Relaxed structures from a DFT study of the reaction Si-H* + Zr(NEtMe)4 → Si-Zr(NEtMe)3* + HNEtMe (ligand exchange on a hydrogen-ended surface) on Si(100)-(2×1), with one H on each dimer atom

They can include metastable forms, forms that only their symmetry keeps from distorting, and reference structures, such as a clean host or a free molecule. Many lattices were held, and may come from another functional. Learned potentials proposed many of the starting structures, and made any amorphous part.

A slab (12 C, 56 H, 4 N, 56 Si and 1 Zr atoms), relaxed in r2SCAN+rVV10 with the first 32 atoms held:
129
Lattice="10.8715 0 0 0 10.8715 0 0 0 30" pbc="T T F"
H 0.806 0.806 6.006
H 6.239 0.804 6
H 1.912 1.912 6.006
H 7.35 1.914 6
H 3.524 3.524 6.006
H 8.957 3.522 6
H 4.63 4.63 6.006
H 10.068 4.632 6
H 0.804 6.239 6
H 6.242 6.242 6.006
H 7.348 7.348 6.006
H 1.914 7.35 6
H 3.522 8.957 6
H 8.959 8.959 6.006
H 4.632 10.068 6
H 10.066 10.066 6.006
Si 0 0 6.928
Si 5.436 0 6.928
Si 2.718 2.718 6.928
Si 8.154 2.718 6.928
Si 0 5.436 6.928
Si 5.436 5.436 6.928
Si 2.718 8.154 6.928
Si 8.154 8.154 6.928
Si 4.077 1.359 8.287
Si 9.513 1.359 8.287
Si 1.359 4.077 8.287
Si 6.795 4.077 8.287
Si 4.077 6.795 8.287
Si 9.513 6.795 8.287
Si 1.359 9.513 8.287
Si 6.795 9.513 8.287
Si 8.129 0.024 9.642
Si 5.46 2.695 9.642
Si 10.851 2.74 9.644
Si 8.178 5.41 9.64
Si 2.695 5.458 9.643
Si 0.024 8.133 9.642
Si 5.412 8.179 9.642
Si 2.74 10.85 9.642
Si 1.361 1.359 10.92
Si 4.077 4.075 10.917
Si 6.796 6.793 10.909
Si 9.512 9.515 10.913
Si 6.793 1.359 11.084
Si 9.512 4.074 11.082
Si 1.361 6.798 11.081
Si 4.075 9.516 11.083
Si 10.863 0.008 12.232
Si 2.725 2.714 12.236
Si 5.433 5.442 12.227
Si 8.158 8.148 12.22
Si 5.433 0.001 12.486
Si 8.152 2.715 12.485
Si 0.001 5.437 12.475
Si 2.716 8.159 12.484
Si 9.579 1.281 13.736
Si 4.001 1.433 13.743
Si 1.436 4.005 13.712
Si 6.716 4.156 13.713
Si 4.155 6.727 13.724
Si 9.441 6.871 13.716
Si 6.877 9.432 13.704
Si 1.272 9.592 13.717
Si 2.189 0.51 14.937
Si 0.504 2.224 14.932
Si 4.924 3.245 14.937
Si 3.219 4.939 14.933
Si 7.653 5.938 14.928
Si 5.958 7.646 14.93
Si 10.358 8.664 14.938
Si 8.646 10.356 14.943
H 2.51 0.125 16.341
H 0.165 2.619 16.331
H 5.304 2.917 16.342
H 2.843 5.309 16.332
H 8.03 5.554 16.321
H 5.617 8.028 16.329
H 10.744 8.282 16.33
H 8.216 10.681 16.339
H 4.875 0.581 16.95
H 8.904 2.054 17.078
H 3.921 9.061 17.309
H 7.207 2.034 17.501
H 10.223 0.172 17.585
H 7.993 8.521 17.772
C 8.213 1.951 17.932
C 4.839 0.574 18.052
H 3.838 0.926 18.353
H 5.552 1.342 18.398
H 8.326 4.073 18.387
H 7.696 6.91 18.419
C 4.102 9.187 18.392
N 8.382 0.638 18.535
C 9.783 0.261 18.597
H 5.32 7.408 18.609
H 9.306 7.651 18.575
C 8.223 7.854 18.621
N 5.154 10.151 18.616
H 3.583 7.14 18.834
H 3.155 9.584 18.803
C 8.433 3.111 18.901
C 4.402 7.84 19.019
H 10.4 0.99 19.147
H 9.906 10.162 19.09
H 9.431 3.079 19.346
Zr 6.982 10.307 19.541
H 7.701 3.071 19.715
N 7.835 8.475 19.873
H 4.537 7.936 20.101
H 7.71 5.714 20.382
H 4.054 0.847 20.738
H 9.306 7.54 21.042
C 8.217 7.726 21.053
C 7.49 6.392 21.21
H 6.408 6.546 21.246
N 6.684 0.261 21.404
H 8.801 0.27 21.361
H 4.128 10.135 21.517
C 4.225 0.339 21.691
H 8.012 8.353 21.929
C 7.967 0.599 21.998
H 8.087 1.685 22.144
H 7.8 5.895 22.133
C 5.591 0.678 22.256
H 3.44 0.647 22.386
H 5.653 1.767 22.438
H 8.101 0.113 22.978
H 5.701 0.207 23.249

A slab (12 C, 56 H, 4 N, 56 Si and 1 Zr atoms), relaxed in r2SCAN+rVV10 with the first 32 atoms held:
129
Lattice="10.8715 0 0 0 10.8715 0 0 0 30" pbc="T T F"
H 0.806 0.806 6.006
H 6.239 0.804 6
H 1.912 1.912 6.006
H 7.35 1.914 6
H 3.524 3.524 6.006
H 8.957 3.522 6
H 4.63 4.63 6.006
H 10.068 4.632 6
H 0.804 6.239 6
H 6.242 6.242 6.006
H 7.348 7.348 6.006
H 1.914 7.35 6
H 3.522 8.957 6
H 8.959 8.959 6.006
H 4.632 10.068 6
H 10.066 10.066 6.006
Si 0 0 6.928
Si 5.436 0 6.928
Si 2.718 2.718 6.928
Si 8.154 2.718 6.928
Si 0 5.436 6.928
Si 5.436 5.436 6.928
Si 2.718 8.154 6.928
Si 8.154 8.154 6.928
Si 4.077 1.359 8.287
Si 9.513 1.359 8.287
Si 1.359 4.077 8.287
Si 6.795 4.077 8.287
Si 4.077 6.795 8.287
Si 9.513 6.795 8.287
Si 1.359 9.513 8.287
Si 6.795 9.513 8.287
Si 8.128 0.024 9.642
Si 5.461 2.693 9.641
Si 10.851 2.741 9.644
Si 8.177 5.409 9.643
Si 2.694 5.459 9.642
Si 0.02 8.135 9.641
Si 5.412 8.178 9.644
Si 2.744 10.848 9.644
Si 1.36 1.356 10.917
Si 4.079 4.076 10.912
Si 6.799 6.798 10.912
Si 9.509 9.514 10.916
Si 6.791 1.359 11.085
Si 9.509 4.071 11.086
Si 1.359 6.8 11.077
Si 4.081 9.517 11.089
Si 10.853 0.014 12.228
Si 2.725 2.716 12.228
Si 5.433 5.443 12.222
Si 8.147 8.159 12.232
Si 8.161 2.698 12.49
Si 10.864 5.448 12.472
Si 2.708 8.164 12.482
Si 5.452 10.861 12.499
Si 9.534 1.216 13.749
Si 4.002 1.429 13.733
Si 1.429 4.009 13.697
Si 6.72 4.153 13.704
Si 4.153 6.732 13.716
Si 9.444 6.892 13.722
Si 6.933 9.469 13.742
Si 1.246 9.585 13.711
Si 2.17 0.514 14.905
Si 0.477 2.216 14.882
Si 4.916 3.254 14.917
Si 3.21 4.944 14.921
Si 7.649 5.944 14.912
Si 5.961 7.662 14.906
Si 10.298 8.723 14.942
Si 8.578 10.421 15.15
H 2.473 0.148 16.323
H 0.183 2.614 16.299
H 5.291 2.94 16.334
H 2.842 5.305 16.327
H 8.013 5.556 16.317
H 5.616 8.002 16.323
H 10.765 8.273 16.299
H 4.987 0.405 16.629
H 7.405 2.232 17.057
H 8.419 0.287 17.194
H 9.111 2.581 17.239
H 3.878 9.05 17.217
C 4.943 0.558 17.717
H 7.885 8.667 17.65
H 10.558 0.825 17.837
C 8.228 2.221 17.78
H 3.997 1.066 17.953
H 5.744 1.283 17.96
N 8.461 0.8 18.156
H 7.566 7.073 18.314
C 4.016 9.269 18.288
H 9.194 7.793 18.438
C 8.117 8.003 18.507
N 5.113 10.197 18.462
C 9.843 0.578 18.63
H 7.756 4.144 18.584
H 3.082 9.759 18.616
H 5.131 7.467 18.705
H 3.382 7.31 18.921
H 9.978 10.398 18.901
C 7.921 3.129 18.954
C 4.232 7.982 19.056
Zr 6.92 10.42 19.314
H 10.054 1.2 19.502
H 7.021 2.81 19.493
H 8.748 3.168 19.669
N 7.761 8.635 19.771
H 4.35 8.183 20.127
H 4.231 1.625 20.219
H 7.46 5.896 20.281
H 9.185 7.617 20.919
C 8.11 7.867 20.949
H 3.935 0.061 20.986
N 6.638 0.528 21.077
C 7.304 6.581 21.118
H 8.718 0.135 21.186
C 4.228 1.097 21.176
H 6.236 6.801 21.181
C 7.926 0.662 21.741
C 5.587 1.167 21.842
H 3.474 1.562 21.816
H 8.235 1.715 21.833
H 7.956 8.505 21.827
H 5.858 2.225 22.013
H 7.607 6.062 22.032
H 7.91 0.226 22.751
H 5.536 0.708 22.844

A slab (12 C, 56 H, 4 N, 56 Si and 1 Zr atoms), relaxed in r2SCAN+rVV10 with the first 32 atoms held:
129
Lattice="10.8715 0 0 0 10.8715 0 0 0 30" pbc="T T F"
H 0.806 0.806 6.006
H 6.239 0.804 6
H 1.912 1.912 6.006
H 7.35 1.914 6
H 3.524 3.524 6.006
H 8.957 3.522 6
H 4.63 4.63 6.006
H 10.068 4.632 6
H 0.804 6.239 6
H 6.242 6.242 6.006
H 7.348 7.348 6.006
H 1.914 7.35 6
H 3.522 8.957 6
H 8.959 8.959 6.006
H 4.632 10.068 6
H 10.066 10.066 6.006
Si 0 0 6.928
Si 5.436 0 6.928
Si 2.718 2.718 6.928
Si 8.154 2.718 6.928
Si 0 5.436 6.928
Si 5.436 5.436 6.928
Si 2.718 8.154 6.928
Si 8.154 8.154 6.928
Si 4.077 1.359 8.287
Si 9.513 1.359 8.287
Si 1.359 4.077 8.287
Si 6.795 4.077 8.287
Si 4.077 6.795 8.287
Si 9.513 6.795 8.287
Si 1.359 9.513 8.287
Si 6.795 9.513 8.287
Si 8.13 0.022 9.641
Si 5.468 2.686 9.638
Si 10.848 2.743 9.643
Si 8.176 5.411 9.649
Si 2.693 5.459 9.635
Si 0.019 8.137 9.639
Si 5.415 8.179 9.644
Si 2.741 10.85 9.65
Si 1.346 1.356 10.921
Si 4.08 4.071 10.892
Si 6.804 6.808 10.922
Si 9.51 9.515 10.918
Si 6.798 1.352 11.088
Si 9.506 4.063 11.091
Si 1.357 6.799 11.066
Si 4.091 9.522 11.09
Si 10.84 0.014 12.246
Si 2.73 2.713 12.209
Si 5.429 5.435 12.201
Si 8.157 8.172 12.251
Si 8.167 2.68 12.505
Si 10.863 5.448 12.462
Si 2.709 8.165 12.461
Si 5.468 10.859 12.513
Si 4.009 1.437 13.718
Si 1.434 4.01 13.669
Si 6.714 4.146 13.681
Si 4.142 6.725 13.683
Si 9.459 6.891 13.726
Si 1.263 9.589 13.697
Si 9.528 1.196 13.806
Si 6.946 9.471 13.788
Si 2.2 0.505 14.902
Si 0.512 2.211 14.861
Si 4.905 3.269 14.902
Si 3.2 4.951 14.902
Si 7.64 5.937 14.876
Si 5.944 7.637 14.879
Si 10.353 8.703 14.952
Si 8.604 10.376 15.263
H 5.138 10.832 16.16
H 2.523 0.144 16.318
H 0.26 2.64 16.271
H 5.265 2.968 16.319
H 2.827 5.314 16.305
H 7.974 5.548 16.278
H 5.578 7.918 16.296
H 0.025 8.256 16.274
H 7.772 2.398 16.465
H 6.293 1.053 16.903
H 9.031 3.539 16.911
H 9.658 1.283 17.006
C 5.47 0.358 17.133
H 7.83 8.13 17.119
C 8.352 2.775 17.315
H 9.347 7.288 17.445
H 4.308 8.922 17.517
H 4.646 0.956 17.552
N 9.169 1.644 17.83
H 6.85 4.18 17.901
C 8.459 7.723 17.923
N 5.902 10.181 18.028
H 10.73 2.999 18.316
C 7.446 3.389 18.362
H 7.886 6.905 18.383
C 4.798 9.329 18.416
Zr 7.872 10.507 18.414
C 10.199 2.148 18.757
H 6.761 2.653 18.79
H 5.867 7.496 18.814
N 8.822 8.756 18.882
H 4.03 9.953 18.907
H 0.054 1.361 18.97
H 8.015 3.836 19.182
C 5.214 8.199 19.335
H 10.269 7.434 19.598
H 5.169 1.421 19.678
H 9.736 2.463 19.689
H 4.335 7.65 19.683
C 9.572 8.19 19.993
H 5.754 8.581 20.207
N 7.702 0.439 20.325
H 9.786 0.064 20.41
H 10.196 8.961 20.455
H 8.058 6.767 20.647
H 4.939 10.825 20.63
C 5.28 0.988 20.674
C 8.958 0.388 21.052
C 8.684 7.562 21.062
C 6.706 1.067 21.175
H 6.983 2.128 21.33
H 4.623 1.537 21.355
H 9.239 1.369 21.468
H 8.022 8.318 21.493
H 9.288 7.13 21.866
H 8.911 10.552 21.895
H 6.751 0.609 22.179

A slab (12 C, 56 H, 4 N, 56 Si and 1 Zr atoms), relaxed in r2SCAN+rVV10 with the first 32 atoms held:
129
Lattice="10.8715 0 0 0 10.8715 0 0 0 30" pbc="T T F"
H 0.806 0.806 6.005
H 6.239 0.804 6
H 1.912 1.912 6.005
H 7.35 1.914 6
H 3.524 3.524 6.005
H 8.957 3.522 6
H 4.63 4.63 6.005
H 10.068 4.632 6
H 0.804 6.239 6
H 6.242 6.242 6.005
H 7.348 7.348 6.005
H 1.914 7.35 6
H 3.522 8.957 6
H 8.959 8.959 6.005
H 4.632 10.068 6
H 10.066 10.066 6.005
Si 0 0 6.928
Si 5.436 0 6.928
Si 2.718 2.718 6.928
Si 8.154 2.718 6.928
Si 0 5.436 6.928
Si 5.436 5.436 6.928
Si 2.718 8.154 6.928
Si 8.154 8.154 6.928
Si 4.077 1.359 8.287
Si 9.513 1.359 8.287
Si 1.359 4.077 8.287
Si 6.795 4.077 8.287
Si 4.077 6.795 8.287
Si 9.513 6.795 8.287
Si 1.359 9.513 8.287
Si 6.795 9.513 8.287
Si 8.129 0.022 9.642
Si 5.461 2.691 9.641
Si 10.848 2.742 9.641
Si 8.177 5.413 9.643
Si 2.695 5.458 9.641
Si 0.021 8.132 9.642
Si 5.415 8.177 9.642
Si 2.743 10.848 9.642
Si 1.36 1.361 10.912
Si 4.077 4.072 10.911
Si 6.798 6.796 10.917
Si 9.508 9.512 10.917
Si 6.793 1.355 11.086
Si 9.51 4.074 11.082
Si 1.359 6.797 11.078
Si 4.082 9.514 11.082
Si 10.867 0.007 12.223
Si 2.72 2.714 12.229
Si 5.437 5.43 12.221
Si 8.152 8.155 12.24
Si 8.152 2.712 12.485
Si -0.001 5.436 12.476
Si 2.721 8.156 12.475
Si 5.438 10.869 12.495
Si 9.586 1.279 13.728
Si 3.997 1.434 13.732
Si 1.436 4.003 13.711
Si 6.715 4.149 13.717
Si 4.154 6.714 13.707
Si 9.44 6.868 13.723
Si 6.875 9.435 13.744
Si 1.284 9.595 13.703
Si 2.191 0.512 14.936
Si 0.502 2.223 14.932
Si 4.921 3.234 14.938
Si 3.22 4.935 14.931
Si 7.65 5.931 14.935
Si 5.941 7.627 14.934
Si 10.384 8.658 14.927
Si 8.676 10.356 14.957
H 2.53 0.128 16.339
H 0.148 2.616 16.327
H 5.286 2.875 16.337
H 2.843 5.316 16.325
H 8.032 5.541 16.323
H 5.535 7.971 16.326
H 10.816 8.281 16.303
H 8.318 10.727 16.357
H 4.877 10.859 16.49
H 8.363 2.358 17.014
H 6.294 0.768 17.196
H 8.108 7.933 17.287
C 5.5 0.038 17.387
H 5.967 9.927 17.518
H 10.271 0.462 17.693
H 7.065 4.18 18.007
H 9.338 8.973 17.991
C 8.43 2.507 18.111
H 10.076 6.636 18.086
C 8.595 8.21 18.247
H 9.329 3.13 18.264
H 4.215 1.416 18.432
H 6.304 2.669 18.53
C 4.674 0.424 18.604
C 7.212 3.273 18.601
H 6.081 7.461 18.552
C 9.956 0.728 18.718
H 3.826 10.593 18.71
N 8.602 1.238 18.788
C 9.316 6.98 18.794
H 8.627 6.148 18.964
H 10.691 1.447 19.114
N 7.624 8.792 19.147
H 10.06 10.682 19.326
C 6.532 7.89 19.464
H 7.335 3.562 19.648
H 9.807 7.216 19.744
N 5.466 0.449 19.82
Zr 7.457 10.746 19.834
H 5.736 8.424 19.999
H 6.84 7.046 20.101
H 4.299 1.915 20.809
C 4.679 0.889 20.953
H 3.801 0.243 21.116
H 9.086 2.318 21.207
H 7.43 2.551 21.785
N 7.966 10.726 21.841
H 5.281 0.875 21.865
H 7.526 8.662 21.9
C 8.445 2.276 22.092
C 7.89 9.461 22.552
C 8.458 0.896 22.722
H 8.794 3.026 22.806
H 8.876 9.146 22.933
H 9.481 0.655 23.064
H 7.212 9.526 23.418
H 7.838 0.914 23.636

A slab (12 C, 56 H, 4 N, 56 Si and 1 Zr atoms), relaxed in r2SCAN+rVV10 with the first 32 atoms held:
129
Lattice="10.8715 0 0 0 10.8715 0 0 0 30" pbc="T T F"
H 0.806 0.806 6.005
H 6.239 0.804 6
H 1.912 1.912 6.005
H 7.35 1.914 6
H 3.524 3.524 6.005
H 8.957 3.522 6
H 4.63 4.63 6.005
H 10.068 4.632 6
H 0.804 6.239 6
H 6.242 6.242 6.005
H 7.348 7.348 6.005
H 1.914 7.35 6
H 3.522 8.957 6
H 8.959 8.959 6.005
H 4.632 10.068 6
H 10.066 10.066 6.005
Si 0 0 6.928
Si 5.436 0 6.928
Si 2.718 2.718 6.928
Si 8.154 2.718 6.928
Si 0 5.436 6.928
Si 5.436 5.436 6.928
Si 2.718 8.154 6.928
Si 8.154 8.154 6.928
Si 4.077 1.359 8.287
Si 9.513 1.359 8.287
Si 1.359 4.077 8.287
Si 6.795 4.077 8.287
Si 4.077 6.795 8.287
Si 9.513 6.795 8.287
Si 1.359 9.513 8.287
Si 6.795 9.513 8.287
Si 8.127 0.023 9.641
Si 5.457 2.694 9.643
Si 10.849 2.743 9.641
Si 8.177 5.413 9.642
Si 2.695 5.457 9.642
Si 0.023 8.13 9.641
Si 5.415 8.178 9.642
Si 2.743 10.849 9.643
Si 1.362 1.363 10.914
Si 4.076 4.075 10.918
Si 6.796 6.796 10.915
Si 9.507 9.51 10.91
Si 6.79 1.356 11.084
Si 9.512 4.075 11.082
Si 1.362 6.796 11.08
Si 4.082 9.514 11.083
Si 10.865 0.004 12.214
Si 2.721 2.716 12.239
Si 5.435 5.439 12.228
Si 8.154 8.153 12.233
Si 8.148 2.715 12.479
Si 0.002 5.437 12.477
Si 2.725 8.154 12.478
Si 5.437 10.869 12.496
Si 9.582 1.277 13.712
Si 3.998 1.433 13.742
Si 1.434 4.007 13.721
Si 6.718 4.154 13.715
Si 4.159 6.722 13.727
Si 9.44 6.868 13.72
Si 6.877 9.43 13.734
Si 1.282 9.595 13.692
Si 2.179 0.513 14.925
Si 0.49 2.219 14.925
Si 4.928 3.237 14.941
Si 3.223 4.936 14.942
Si 7.655 5.932 14.939
Si 10.388 8.658 14.922
Si 8.674 10.358 14.944
Si 5.956 7.634 14.95
H 2.485 0.128 16.33
H 0.11 2.585 16.322
H 5.315 2.889 16.34
H 2.853 5.314 16.341
H 8.032 5.543 16.331
H 10.825 8.265 16.294
H 5.22 10.512 16.299
H 8.294 10.737 16.337
H 5.606 7.995 16.354
H 8.485 8.198 17.135
H 3.669 8.859 17.15
C 5.211 0.056 17.326
H 6.172 0.588 17.45
H 4.422 0.824 17.36
H 10.04 10.061 17.832
H 7.431 3.047 17.944
C 8.257 8.116 18.212
C 3.804 9.179 18.201
H 7.24 7.711 18.289
N 5.047 9.903 18.333
H 2.946 9.845 18.411
H 6.492 4.403 18.597
H 8.938 7.359 18.63
C 7.076 3.517 18.867
H 4.547 7.26 18.865
N 8.344 9.393 18.887
C 9.669 9.992 18.869
H 2.787 7.444 18.986
H 5.34 2.269 19.09
C 3.742 7.963 19.107
H 9.582 0.154 19.227
H 0.017 8.243 19.34
H 7.949 3.856 19.432
C 6.227 2.539 19.677
C 10.702 9.253 19.717
H 0.786 9.786 19.706
Zr 6.608 10.194 19.653
N 6.918 1.323 20.056
H 3.853 8.245 20.157
H 5.852 3.053 20.582
H 8.797 2.095 20.725
H 10.362 9.172 20.754
H 7.629 7.575 20.937
H 3.964 10.605 21.042
C 7.928 1.519 21.078
H 8.319 0.549 21.424
N 6.221 9.08 21.36
H 6.157 6.998 21.75
C 6.878 7.831 21.69
H 5.128 0.688 21.98
H 7.523 2.034 21.965
C 4.462 10.692 22.017
C 5.225 9.421 22.356
H 4.508 8.586 22.46
H 7.39 7.882 22.667
H 3.69 0.019 22.763
H 5.695 9.531 23.35

A slab (12 C, 56 H, 4 N, 56 Si and 1 Zr atoms), relaxed in r2SCAN+rVV10 with the first 32 atoms held:
129
Lattice="10.8715 0 0 0 10.8715 0 0 0 30" pbc="T T F"
H 0.806 0.806 6.005
H 6.239 0.804 6
H 1.912 1.912 6.005
H 7.35 1.914 6
H 3.524 3.524 6.005
H 8.957 3.522 6
H 4.63 4.63 6.005
H 10.068 4.632 6
H 0.804 6.239 6
H 6.242 6.242 6.005
H 7.348 7.348 6.005
H 1.914 7.35 6
H 3.522 8.957 6
H 8.959 8.959 6.005
H 4.632 10.068 6
H 10.066 10.066 6.005
Si 0 0 6.928
Si 5.436 0 6.928
Si 2.718 2.718 6.928
Si 8.154 2.718 6.928
Si 0 5.436 6.928
Si 5.436 5.436 6.928
Si 2.718 8.154 6.928
Si 8.154 8.154 6.928
Si 4.077 1.359 8.287
Si 9.513 1.359 8.287
Si 1.359 4.077 8.287
Si 6.795 4.077 8.287
Si 4.077 6.795 8.287
Si 9.513 6.795 8.287
Si 1.359 9.513 8.287
Si 6.795 9.513 8.287
Si 8.129 0.023 9.643
Si 5.462 2.693 9.64
Si 10.849 2.741 9.643
Si 8.177 5.411 9.641
Si 2.695 5.458 9.642
Si 0.022 8.133 9.642
Si 5.413 8.178 9.643
Si 2.741 10.848 9.642
Si 1.361 1.359 10.917
Si 4.081 4.074 10.911
Si 6.796 6.794 10.913
Si 9.51 9.513 10.916
Si 6.794 1.358 11.085
Si 9.511 4.074 11.082
Si 1.36 6.798 11.079
Si 4.076 9.515 11.083
Si 10.865 0.006 12.23
Si 2.729 2.713 12.227
Si 5.436 5.435 12.225
Si 8.154 8.15 12.229
Si 5.434 0.001 12.488
Si 8.153 2.716 12.487
Si 0 5.439 12.475
Si 2.717 8.157 12.482
Si 9.586 1.284 13.732
Si 4.001 1.434 13.739
Si 1.444 4.006 13.7
Si 6.716 4.154 13.72
Si 4.154 6.718 13.716
Si 9.438 6.869 13.722
Si 6.871 9.433 13.719
Si 1.277 9.593 13.717
Si 2.196 0.51 14.941
Si 0.515 2.23 14.923
Si 4.927 3.237 14.943
Si 3.221 4.934 14.934
Si 7.648 5.939 14.939
Si 5.946 7.64 14.934
Si 10.364 8.662 14.938
Si 8.657 10.357 14.939
H 2.532 0.12 16.341
H 0.174 2.66 16.307
H 5.309 2.889 16.343
H 2.837 5.309 16.328
H 8.019 5.56 16.336
H 5.563 7.999 16.331
H 10.746 8.287 16.333
H 8.259 10.707 16.333
H 5.195 0.475 16.599
H 8.402 2.261 16.587
H 10.186 0.679 17.344
H 4.611 9.946 17.528
H 6.339 10.316 17.47
C 5.34 10.773 17.533
C 8.291 2.485 17.664
H 7.263 2.841 17.812
H 3.682 1.944 17.947
H 8.958 3.331 17.89
C 9.898 0.808 18.404
N 8.545 1.324 18.493
N 5.217 0.73 18.716
H 0.099 2.688 18.689
H 3.144 0.503 18.797
C 3.899 1.311 18.828
H 6.033 8.261 18.759
H 9.915 10.674 18.842
H 1.067 1.241 18.973
C 0.071 1.675 19.099
Zr 7.015 0.73 19.74
C 5.752 8.199 19.814
H 5.334 7.205 19.992
H 4.969 8.942 19.999
C 3.721 2.122 20.097
H 2.728 2.576 20.13
H 10.73 1.75 20.17
H 4.47 2.916 20.161
H 6.262 4.701 20.382
H 8.415 3.471 20.456
H 7.74 7.705 20.46
N 7.487 9.777 20.586
C 6.953 8.439 20.707
H 3.833 1.487 20.982
H 9.492 9.291 21.108
N 7.017 2.147 21.232
C 7.732 3.408 21.311
C 6.83 4.641 21.316
H 9.042 0.113 21.362
H 7.425 5.553 21.415
C 8.666 9.952 21.419
H 6.68 8.238 21.759
H 6.118 4.619 22.145
H 8.363 3.42 22.218
H 5.922 0.778 22.393
C 6.337 1.793 22.463
H 8.456 9.746 22.481
H 5.496 2.461 22.702
H 7.026 1.803 23.324

A slab (12 C, 56 H, 4 N, 56 Si and 1 Zr atoms), relaxed in r2SCAN+rVV10 with the first 32 atoms held:
129
Lattice="10.8715 0 0 0 10.8715 0 0 0 30" pbc="T T F"
H 0.806 0.806 6.006
H 6.239 0.804 6
H 1.912 1.912 6.006
H 7.35 1.914 6
H 3.524 3.524 6.006
H 8.957 3.522 6
H 4.63 4.63 6.006
H 10.068 4.632 6
H 0.804 6.239 6
H 6.242 6.242 6.006
H 7.348 7.348 6.006
H 1.914 7.35 6
H 3.522 8.957 6
H 8.959 8.959 6.006
H 4.632 10.068 6
H 10.066 10.066 6.006
Si 0 0 6.928
Si 5.436 0 6.928
Si 2.718 2.718 6.928
Si 8.154 2.718 6.928
Si 0 5.436 6.928
Si 5.436 5.436 6.928
Si 2.718 8.154 6.928
Si 8.154 8.154 6.928
Si 4.077 1.359 8.287
Si 9.513 1.359 8.287
Si 1.359 4.077 8.287
Si 6.795 4.077 8.287
Si 4.077 6.795 8.287
Si 9.513 6.795 8.287
Si 1.359 9.513 8.287
Si 6.795 9.513 8.287
Si 8.129 0.022 9.642
Si 5.462 2.691 9.641
Si 10.851 2.74 9.643
Si 8.177 5.413 9.643
Si 2.695 5.458 9.641
Si 0.023 8.133 9.643
Si 5.414 8.179 9.643
Si 2.742 10.848 9.645
Si 1.36 1.358 10.92
Si 4.077 4.072 10.909
Si 6.798 6.799 10.916
Si 9.509 9.512 10.917
Si 6.792 1.351 11.085
Si 9.512 4.074 11.081
Si 1.363 6.799 11.079
Si 4.081 9.515 11.087
Si 10.863 0.003 12.231
Si 2.73 2.711 12.232
Si 5.431 5.438 12.217
Si 8.155 8.156 12.24
Si 8.151 2.71 12.479
Si 0.003 5.439 12.472
Si 2.72 8.157 12.483
Si 5.438 10.867 12.502
Si 9.58 1.28 13.733
Si 4.001 1.431 13.747
Si 1.441 4.006 13.7
Si 6.712 4.149 13.697
Si 4.158 6.72 13.718
Si 9.445 6.868 13.722
Si 6.876 9.429 13.746
Si 1.276 9.591 13.715
Si 2.185 0.513 14.938
Si 0.505 2.23 14.919
Si 4.927 3.244 14.936
Si 3.22 4.937 14.93
Si 7.655 5.918 14.917
Si 5.954 7.623 14.948
Si 10.374 8.656 14.947
Si 8.67 10.355 14.963
H 2.499 0.129 16.343
H 0.156 2.647 16.307
H 5.317 2.917 16.338
H 2.838 5.311 16.325
H 8.043 5.493 16.292
H 10.772 8.287 16.338
H 5.01 10.365 16.306
H 5.59 7.972 16.351
H 8.313 10.716 16.369
H 6.22 0.623 16.944
C 5.316 0.062 17.204
H 4.521 0.8 17.396
H 9.255 2.057 17.552
H 7.665 7.723 17.586
H 3.971 8.789 17.821
H 9.261 7.138 18.053
H 10.196 10.616 18.052
H 0.538 1.033 18.169
H 6.952 2.712 18.195
N 5.567 10.058 18.326
H 7.57 5.388 18.502
C 8.279 7.446 18.452
C 10.491 0.64 18.611
C 9.394 1.687 18.585
C 4.398 9.281 18.713
H 2.926 0.017 18.781
N 8.136 1.185 19.087
C 7.127 2.225 19.17
H 9.71 2.566 19.174
C 7.626 6.26 19.161
N 8.434 8.617 19.293
H 4.721 8.467 19.378
C 3.311 10.088 19.418
H 6.156 1.811 19.491
H 6.608 6.515 19.471
Zr 7.229 10.271 19.543
H 10.716 0.334 19.637
H 10.501 8.433 19.732
H 2.465 9.448 19.687
H 7.396 3.011 19.893
H 8.188 5.965 20.052
C 9.525 8.502 20.242
H 3.711 10.539 20.332
H 9.432 7.627 20.904
H 9.564 9.385 20.895
H 6.142 8.26 21.245
N 6.582 10.278 21.508
H 6.724 1.451 21.945
C 6.118 9.011 22.049
C 6.466 0.509 22.438
H 5.06 9.095 22.358
H 5.437 0.604 22.825
H 7.995 8.391 22.935
C 6.942 8.477 23.219
H 7.132 0.41 23.307
H 6.584 7.489 23.522
H 6.877 9.133 24.09
